First-principles data

- GdRu2 (Fd-3m), on the lattice of GdFe2: GGA-PBEsol magnetization M 0.00 μ_B/atom [experiment: unstrained GdRu2 (phase not stated): saturation moment per atom = 2.12 μB]